Simulation summary

With r2SCAN meta-GGA, we obtain for AlIn₃N₄ (space group #8) (-2.25% biaxial strain in the (010) plane) a maximum first-shell bond length around nitrogen of 2.202 Å and an out-of-plane strain normal to (010) of 2.089 %. Calculations on Sc5InN6 (space group C2/m) (+1.6% biaxial strain in the (001) plane) with GGA-PBE yield a maximum first-shell bond length around nitrogen of 2.374 Å and an out-of-plane strain normal to (001) of -1.036 %. With GGA-PBEsol, we obtain for In₂Ga₅AlN₈ (space group #8) (+4.5% biaxial strain in the (100) plane) a maximum first-shell bond length around nitrogen of 2.193 Å and an out-of-plane strain normal to (100) of -2.554 %. With GGA-PBEsol, we obtain for Si2N2O (space group Cmc21) (+1% uniaxial strain along [001]) a maximum first-shell bond length around nitrogen of 1.736 Å and a strain averaged over the two transverse directions of -0.112 %. Calculations on γ-P3N5 (space group Imm2) (-1.2% uniaxial strain along [001]) with GGA-PBEsol yield a maximum first-shell bond length around nitrogen of 1.747 Å and a strain averaged over the two transverse directions of 0.086 %. Calculations on Ge₅SiN₈ (space group #6) (-0.5% uniaxial strain along [010]) with GGA-PBEsol yield a maximum first-shell bond length around nitrogen of 1.873 Å and a strain averaged over the two transverse directions of 0.103 %. With GGA-PBE, we obtain for Hf₂Ti₃Mo₃N₈ (space group #6) (+1% uniaxial strain along [001]) a maximum first-shell bond length around nitrogen of 2.607 Å and a strain averaged over the two transverse directions of -0.205 %. Calculations on Al₄N₃P (space group #6) (+0.5% biaxial strain in the (001) plane) with GGA-PBE yield a maximum first-shell bond length around nitrogen of 2.032 Å and an out-of-plane strain normal to (001) of -0.335 %.